MgH2OCl2 [Pnma] | DD-RSH-CAM | computed widest gap near the Fermi level 9.153 eV | computed gap between filled and empty levels 9.153 eV
Ba2HfOS3 [Immm], (010)-oriented surface, thickness t = 10.0 Å | DFT (PBEsol) | ionization energy 4.5 eV
MgSc2Hf [R-3m], (11-20)-oriented surface, thickness t = 11.1 Å | r2SCAN+SOC | computed band gap 0.0 eV
YAuGa6 [P4/mmm] | TM | density of states within about 0.4 eV of the Fermi level 0.257 states/eV per atom